| crystal | space group | case | theory | remark | result |
|---|---|---|---|---|---|
| zinc-blende GaAs | F-43m | vanadium (V, which isn't a vacancy) on Ga's site, charge -1, spin 3/2, about C3v symmetry, nucleus: V with 4 As at 2.50 to 2.51 Å, part of the defect and with the most spin | PBEsol on HSE06 geometries | - | net spin on the atom (in its Voronoi cell) 2.504 electrons |
| gaseous GeMe3(CH2tBu) | - | name: trimethyl(neopentyl)germane | binary-encounter-Bethe (BEB) theory on G0W0 levels//ωB97X-D3(BJ) | not checked against measurements | total electron-impact ionization cross section at 70 eV 28.5 Å²; total electron-impact ionization cross section at 100 eV 27.3 Å²; total electron-impact ionization cross section at 200 eV 21.1 Å²; total electron-impact ionization cross section at 500 eV 12.2 Å²; total electron-impact ionization cross section at 1000 eV 7.30 Å² |
| Au interstitial in a-Si<sub>3</sub>N<sub>4</sub> | - | charge state q = 0, lowest-energy site per supercell, averaged over supercells | DD-PBE0 on r2SCAN geometries | not checked against measurements; a learned potential made the glass; the guest binds to a flaw of the glass in some cells | solution energy (against a free Au atom) -0.38 eV |
| SiHI<sub>2</sub>(ads) on (Ni,Si)-terminated NiSi(111) with preadsorbed Ni (7.8 nm⁻²) | - | slab cell with a surface area of 1.16 nm² | RPBE//rev-vdW-DF2 | the same calculation in rev-vdW-DF2 missed its lab check on clean surfaces; an adsorbate has partly split; an adsorbed state may be short-lived | formation energy (against HI(g), SiH4(g) and H2(g)) -2.82 eV |
| gas-phase reaction Ta(CH<sub>3</sub>)<sub>3</sub>(OH)Cl + H<sub>2</sub>O → Ta(CH<sub>3</sub>)<sub>3</sub>(OH)<sub>2</sub> + HCl | - | - | transition-state theory with Eckart tunneling on CCSD(T)//ωB97X-D3(BJ) | the same calculation in ωB97M-V missed its lab check on rates; its basis overbinds saddles with such heavy atoms, so the barrier is probably too low | log10 of the rate constant in cm³ molecule⁻¹ s⁻¹ (100 °C, high-pressure limit) -18.7; log10 of the rate constant in cm³ molecule⁻¹ s⁻¹ (200 °C, high-pressure limit) -17.6; log10 of the rate constant in cm³ molecule⁻¹ s⁻¹ (300 °C, high-pressure limit) -16.8; log10 of the rate constant in cm³ molecule⁻¹ s⁻¹ (400 °C, high-pressure limit) -16.2 |
| H-terminated Ge(111) (one H per surface Ge atom) | - | etch step (*Ge)SiH3 → *GeH + SiH2(g) (SiH2 leaving), A<sub>cell</sub> = 1.25 nm² | RPBE//r2SCAN+rVV10 | r2SCAN+rVV10 missed its lab check on barriers; a lower path may exist; no saddle was found | activation barrier 2.57 eV |
| product complex of the gas-phase protolysis MoHCp(CO)3 + HCl → MoHCl(CO)3 + CpH | - | multiplicity = 1 | PW6B95-D3(BJ)//ωB97X-D3(BJ) | not checked against measurements | enthalpy at 298 K relative to the separated reactants 59.9 kJ/mol |
| the aqueous oxidation of the Si-C bond of Si(OH)2F-CH2SiH3 (a cluster model of SiC or SiCO) by H2O2 | - | 3 further explicit waters, etchant at 1 mol/L, multistep oxidation | r2SCAN-D4/SMD//B3LYP-D4 | this method missed its lab check; the change with temperature is unreliable | log10 of the Eyring rate per bond in s⁻¹ (80 °C, 1 mol/L of etchant) -2.2 |
| corundum (aluminum oxide) | - | germanium on the aluminum site, μ<sub>tot</sub>(q = -2) = 1 μB, μ<sub>tot</sub>(q = -3) = 0 μB | HISS | one charge is never the lowest (negative U); one vibration describes it poorly; such values missed their lab check | Huang Rhys factor (charge -2, from the geometry of charge -3) 38; effective phonon energy (charge -2, along the -2/-3 configuration coordinate) 39 meV; Huang Rhys factor (charge -3, from the geometry of charge -2) 40; effective phonon energy (charge -3, along the -2/-3 configuration coordinate) 41 meV; emission width at 0 K (hole capture at charge -3) 0.61 eV |
| surface step Ru(acac)3* → Ru(CH<sub>3</sub>C(O)CHC(CH<sub>2</sub>)O)(acac)2* + H* on a slab of Ru(10-15) carrying 10.6 preadsorbed B atoms per nm² | - | 1.69 nm² cell, acac: acetylacetonate | rev-vdW-DF2 | the surface itself rearranges; the search may have missed a lower arrangement of the layer | C-H distance in the transition state (breaking bond) 1.56 Å; magnitude of the transition state's imaginary frequency (rigid slab) 835 cm-1; net Bader charge on the adsorbate in the transition state -0.47 e; zero-point correction to the forward barrier -0.13 eV |
| (2×1)-reconstructed silicon (100) surface with one fluorine atom bonded to each dimer atom | - | one impact of a neutral 5 eV F atom, normal incidence at 0 K, aimed 0.1 Å off the highest Si, the path missing an F 1.5 Å above the top by 0.59 Å and a top-level Si by 0.10 Å, when the force on the projectile is largest | r2SCAN molecular dynamics | the total energy wasn't well conserved; one trajectory, not a mean | kinetic energy of the projectile 0.12 eV |
| HfZrO4 | Pc | W on Hf's site next to interstitial H, polar orthorhombic phase, Hf and Zr in alternate (001) planes, charge -1, spin 1, about C1 symmetry, nucleus: O with 1 Hf at 2.03 Å and 2 Zr at 2.03 to 2.13 Å, 2.93 Å from the atom with the most spin | r2SCAN on HSE06 geometries | - | quadrupole coupling eQVzz/h of ¹⁷O 0.88 MHz; net spin on the atom (in its Voronoi cell) 0.015 electrons |